First-principles data

Compound, Space group, System, Theory, Remark, Result, lab value
AsCuSe, "Pnma, #62", "(100) surface, 5.8 Å thick", PET-OMAD-S (machine-learned potential), -, surface formation energy 0.36 J/m², -
Mo₄O₃Zr₉, "P6₃/mmc, #194", "Hf substitutional on Zr (Hf(Zr)) (14-fold site), 1 out of 18", DFT-HSE06, -, ΔE_sub -0.02 eV, -
epsilon-CoSi, -, "Nb substitutional on Si (Nb(Si)), 1 out of 16", DFT-HSE06, doubtful: it includes the strain energy of another functional's geometry, ΔE_sub 1.74 eV, -
wurtzite CdSe, "P6₃mc, #186", "Lu substitutional on Cd (Lu(Cd)), 1 out of 18", DFT-r2SCAN, -, theoretical width of the largest electronic gap close to EF 1.186 eV; theoretical HOMO-LUMO gap 0.000 eV, "undoped CdSe (α, P63mc): band gap 1.74 eV (298 K)"
Al₅HfNi, "P4/mmm, #123", "neutral interstitial H atom (Hᵢ), pure-element reservoirs, 28-atom supercell", DFT-HSE06, doubtful: it includes the strain energy of another functional's geometry, formation energy 0.19 eV, -
NbPt₃, "I4/mmm, #139", "Pd substitutional on Pt (Pd(Pt)) (site 1 of 2), doped with 16.7% palladium", DFT (LDA), -, N(E) within ~0.4 eV of EF 0.537 states/eV per atom, -
Hg₃SSe₂, "Cc, #9", "Zn substitutional on Hg (Zn(Hg)) (site 3 of 3), 1 out of 18", DFT-HSE06, doubtful: it includes the strain energy of another functional's geometry, ΔE_sub -1.10 eV, -
CsTiSe2, C2/c, -, DFT (LDA), -, net magnetization 0.25 Bohr magnetons per atom, -